Formula & Symmetry & System & expt. & Functional & Theoretical lowest direct band-gap energy E_dir [eV] \\
\hline
In₄Se₃S & P3m1 & - & - & GW (G0W0@PBE) & 0.965 \\
Sn3GeSe4 & - & sheet & - & r²SCAN+rVV10 & 1.343 \\
BaZnAsF & P4/nmm & - & - & DFT-PBE & 0.264 \\
Al₂O₃ & Pnnm & P = 4 GPa & Al2O3 (sapphire, R-3c) at ambient pressure: band gap 9.0 eV (300 K) & HSE06@PBE & 5.305 \\